Calculated properties

PBE+D3 gives magnesium telluride in F-43m, No. 216 (at 3 gigapascals) an enthalpy relative to the wurtzite phase of 0.120 meV/atom. LDA+SOC gives SiGe in P63/mmc (at 2 GPa) (remark: doubtful: it includes the strain energy of another functional's geometry) an enthalpy relative to the wurtzite phase of 213.0 meV/atom. DFT (r2SCAN) gives AlN in F-43m (at 3 GPa) an enthalpy relative to the wurtzite phase of 24.52 meV/atom. Stillinger-Weber (force field) gives zincblende cadmium monosulfide (at 3 gigapascals) an enthalpy relative to the wurtzite phase of 0.000 meV/atom.